Calculated properties

## AuKNaAs (Ama2)
r2SCAN meta-GGA results
cell volume per atom: 26.4 Å3/atom

## Al₂Ag₃Cu₃ (P-62m)
EAM (force field) results
remark: without LO-TO splitting
highest-frequency Γ mode without LO–TO splitting: 274 cm^-1

## PbCaTe₂ (P4/mmm)
DFT (PBEsol) results
average electron effective mass: 0.13 m₀

## Ag₄PtPd₄ (I4/mmm), uniaxial strain ∥ [001]: -2%
EAM (force field) results
lowest q = 0 optical phonon frequency ν_opt (minus sign if imaginary): 86.37 cm^-1

## Cd₃Be₃SeTe₅ (P3m1)
DFT-LDA results
hole effective mass (harmonic mean over directions): 0.292 m₀

## Al₄AgZnAu₄Sr₂ (C2/m)
r2SCAN meta-GGA results
cell volume per atom: 21.0 Å3/atom

## SiGe3O8 (P2)
DFT (PBEsol) results
highest phonon frequency at q = 0 for the cell used in the calculation: 812.8 cm^-1
energy of mixing ΔE_mix (reference states: GeO₂ and SiO₂, both in space group Pbcn): 11.44 meV per atom

## Zr₃GeO₈ (I-42m), applied [001]–[110] shear of +1.5%
r2SCAN meta-GGA results
average nearest-neighbour interatomic distance: 1.942 Å
shortest O nearest-neighbour distance: 1.775 Å
longest O–X distance (X = first-shell neighbor): 2.189 Å

## KAg3TiSe4 (P-43m)
r2SCAN meta-GGA results
calculated band-gap energy: 1.56 eV

## CuZnAu₄Cd₂Ba₂ (C222), in the Ba₂Cd₂Au₄ZnAg lattice
OFR2 results
remark: doubtful
DOS near EF (about ±0.2 eV): 0.373 states/eV per atom

## Ni₃PdCr₂P₃ (Amm2)
TPSS results
total magnetic moment per atom: 0.51 μB/atom

## Al₂BaSe₂Te₂ (Cccm), +2% axial strain along [100] at fixed cross-section
rev-vdW-DF2 results
calculated band-gap energy: 2.01 eV

## CdSe (Cmc2₁)
revM11 results
calculated band-gap energy: 5.77 eV
experiment: CdSe (phase not stated): band gap = 1.8 eV (300 K, direct; wurtzite or zinc blende not distinguished)

## LiHgI3 (C2/m)
r2SCAN meta-GGA results
formation energy from the elements: -0.89 eV atom⁻¹

## Al₃BSb₄ (R3m)
MACE-MPA-0 (machine-learned potential) results
formation energy from the elements: 0.09 eV atom⁻¹

## NbMo2Si6 (C222), +2% biaxial strain in the (001) plane
r²SCAN+rVV10 results
cell volume per atom: 14.1 Å3/atom

## Y₂CN₂O₂ (P6₃/mmc), uniaxial strain ∥ [0001]: +2.25%
LAK results
calculated direct gap Eg,dir: 4.287 eV

## ZnCuIrSr (R3m)
PET-OMAD-S (machine-learned potential) results
formation energy from the elements: -0.18 eV atom⁻¹

## RbLiCdSe2 (I-4m2)
r2SCAN meta-GGA results
formation energy from the elements: -1.22 eV atom⁻¹

## TiHfZnMgN₄ (P2/m), +2.4% (001) biaxial strain
HSE06 hybrid DFT results
calculated direct gap Eg,dir: 1.809 eV

## Al₂In₂P₃As (R3m), +3% (0001) biaxial strain
r2SCAN meta-GGA results
lowest q = 0 optical phonon frequency ν_opt (minus sign if imaginary): 44.18 cm^-1

## TiW₄Ta₂ (R-3m)
EAM (force field) results
bulk elastic modulus: 223 GPa

## Zn₄Cd₂S₃Se₃ (P3m1)
HSE06 hybrid DFT results
formation energy from the elements: -0.83 eV atom⁻¹

## Na₂AsPS₄ (P1), uniaxial strain ∥ [001]: -1%
DFT (PBEsol) results
cell volume per atom: 22.5 Å3/atom